Simulation summary

Crystal  Space group  Method  Cell volume per atom [Å³/atom]
In₃Tl₂KF₁₂  R3̄m  r2SCAN  18.0
LaRb₂CsI₆  R3  r²SCAN+rVV10  53.6
Pd₄Eu₃As₄  Pmmm  r2SCAN  20.8
ScCuPbSe₂S  Cmcm  r2SCAN  21.4
C₁₄H₈Br₂F₂O₂  P2₁/c  r²SCAN+rVV10  11.4
Bi₂GaNi₇As₂  I4/mmm  r2SCAN  15.8
NpNa₂Br₆  P4₂/mnm  r²SCAN+rVV10  32.5
CsMoO2Cl3  Imma  r²SCAN+rVV10  26.9